compound  space group  system  method  remark  result
PbSn9O20  P2/m  -  r2SCAN+rVV10  -  calculated bandgap energy 1.4 eV
Al8Mo11N24Re  No. 25  -  r²SCAN  -  surface formation energy of the most favourable termination of the easiest face at the N-rich extreme 2.02 J m⁻²
(110)-oriented HfRu2Si surface  No. 225  -  r²SCAN  -  electron work function 4.2 eV
Co3Ni4  No. 139  -  r²SCAN  -  magnetic moment per atom 1.2 μB per atom
C3Ga2MoTa3  No. 160  -  r2SCAN+rVV10  -  crystal density 11.32 g/cm^3; energy above the convex hull of competing phases 28 meV atom⁻¹; cohesive energy E_c 7.17 eV per atom; N(E_F) 0.29 per eV per atom
Hg2O13Ta2Ti3  No. 15  neutral point defect V_O  r2SCAN+U  -  vacancy-induced change in total magnetic moment 0.00 Bohr magnetons
La5Ni2Si3  Cmcm  -  r²SCAN  -  V/N 25 Å³/atom
Cu2SSe3SiZn  No. 8  -  r²SCAN  -  magnetic moment per atom 0.0 μB per atom
FePt2Zn  No. 123  -  r²SCAN  -  V/N 14 Å³/atom
AlCa4Ga7O16  No. 4  -  r²SCAN  -  hydrogenic donor binding energy 61.49 meV; a_B* of a hydrogen-like donor 10.6 Å; static relative permittivity ε_r screening a point charge 11.2
CsMo3S2Se6Ta  No. 187  neutral point defect V_Se  r2SCAN+rVV10  -  vacancy-induced change in total magnetic moment 0.00 Bohr magnetons
vanadium(II) phosphate  No. 29  -  r2SCAN+U  the magnetic order is undecided  largest site-resolved magnetic moment 2.28 Bohr magnetons; μ_0M_s 0.23 T; energy gain of the FM state over the most stable alternative spin configuration -37 meV per magnetic atom